DFT results

r²SCAN ΔSCF on r²SCAN+rVV10 geometries gives an F atom (in F3S, which has no bond to the surface; bonded to S; F-S 1.53 Å) of reacted SF6 (split into F3S (with no bond to the surface), 2 × F (on In) and F (on P)) on bare, unpassivated (110) InP (surface coverage 0.68 nm⁻²) (remark: not checked against measurements; other products may be lower) a ΔBE_initial(F 1s) vs. F bonded to S in SF6(g) of 0.84 eV.
r²SCAN ΔSCF on r²SCAN+rVV10 geometries predicts that an F atom (bonded to Xe) of intact adsorbed XeF2 on bare monoclinic HfO2(-111) (coverage 0.76 per nm²) (remark: not checked against measurements; at best metastable, as a reacted form is lower) has a ΔBE_initial(F 1s) vs. F bonded to Xe in XeF2(g) of 1.37 eV.
r²SCAN ΔSCF on r²SCAN+rVV10 geometries predicts that an F atom (bonded to W; F-W 1.85 Å) of intact adsorbed WF6 on bare m-ZrO2(-111) surface (surface coverage 0.75 nm⁻²) (remark: not checked against measurements; at best metastable, as a reacted form is lower) has a ΔBE_initial(F 1s) vs. F bonded to W in WF6(g) of -1.44 eV.
r²SCAN ΔSCF on r²SCAN+rVV10 geometries predicts that an F atom (bonded to N of the surface) of reacted ClF3 (split into ClF2 (with no bond to the surface) and F (on N)) on β-Si3N4(0001) with 6.0 NH2 and 6.0 NH per nm² (coverage 0.67 per nm²) (remark: not checked against measurements; other products may be lower) has an initial-state part of the F 1s BE shift, referenced to F bonded to Cl in gaseous ClF3, mean over 3 such atoms of -0.66 eV.
r²SCAN ΔSCF on r²SCAN+rVV10 geometries gives an F atom (bonded to N of the surface) of reacted SF6 (split into F3S (on N), F (on N) and 2 × F (on Ga)) on bare, unpassivated (10-10) GaN (surface coverage 1.01 nm⁻²) (remark: not checked against measurements; other products may be lower) a ΔBE_initial(F 1s) vs. F bonded to S in SF6(g) of -1.10 eV.
r²SCAN ΔSCF on r²SCAN+rVV10 geometries gives an F atom (in a molecule with no bond to the surface; bonded to Cl; accepting 2 H bonds from O; one of 2 alike) of intact adsorbed ClF3 on hydroxylated α-Al2O3(0001) slab carrying 15.3 bridging OH groups per square nanometer of surface (surface coverage 0.73 nm⁻²) (remark: not checked against measurements) an initial-state part of the F 1s shift (relative to F bonded to Cl in gaseous ClF3, F-Cl 1.71 Å) of -1.28 eV.
r²SCAN ΔSCF on r²SCAN+rVV10 geometries predicts that an F atom (bonded to C; one of 3 alike) of intact adsorbed CF3I on uncovered (111) face of copper (surface coverage 1.14 nm⁻²) (remark: not checked against measurements) has a F 1s BE shift, initial-state part (adsorbate-free surface WF added, reference: F bonded to C in gas-phase CF3I) of 0.32 eV.
r²SCAN ΔSCF on r²SCAN+rVV10 geometries predicts that an F atom (in F2HN, which has no bond to the surface; bonded to N; one of 2 alike) of reacted NF3 (split into F2HN (with H from the slab, with no bond to the surface) and F (on Si)) on H/Si(110) (1 ML, one H on each top Si) (surface coverage 0.80 nm⁻²) (remark: not checked against measurements; other products may be lower) has a ΔBE_initial(F 1s) vs. F bonded to N in NF3(g) of -1.21 eV.